SbTe₆Tl₉ in I4, #79 | r2SCAN+rVV10 | total magnetic moment per atom: 0.00 μB per atom
K₂O₄SrZn₂ in Pnna, #52 | r²SCAN | modulus of rigidity (G): 28 GPa | Young modulus: 74 GPa
Pd₂Si₂Sr (112) surface in I4/mmm, #139 | RPA, on RPBE's structures | RPA adsorption energy of CO: -0.26 eV
CaHf4N5 in I4/m, (001) surface | r²SCAN | surface energy σ: 1.36 J/m²
CdMg₂Se₃ (13-3) surface in Cc, #9 | r2SCAN+rVV10 | surface energy σ: 0.58 J/m²
L12 FeNi3 in Pm-3m | r²SCAN | total magnetic moment per atom: 1.33 μB per atom; vs measured: saturation moment per atom 1.2 μB (Cu3Au type, 0 K, ordered state)
ordered CdSn₀.₅Si₀.₅N₂ (010) surface in Pmn2₁, #31 | r²SCAN (remark: on (010), O next to Cd, H to N) | H₂O dissociated-state energy with the fragments next to each other (r2SCAN meta-GGA): -2.15 eV
GeSc₂ (112) surface in Pnma, #62 | r²SCAN | work function: 3.58 eV
Pd₃SiY₄ in Pmm2, #25 | r2SCAN+rVV10 | bulk modulus K: 91 GPa
orthorhombic GeMnN₂, Si interstitial defect (Siᵢ) | r²SCAN (remark: with the framework broken) | binding energy (BE) of one additional Si atom: -4.68 eV
O₁₂Y₄Zr₃ (111) surface in P-1, #2 | r²SCAN | E_ads of intact H₂O with the calculation's own functional: -0.87 eV
AsNiO₃ in P1, #1 | r2SCAN+U (remark: with most of the surface rearranged) | equilibrium morphology flatness: 1.21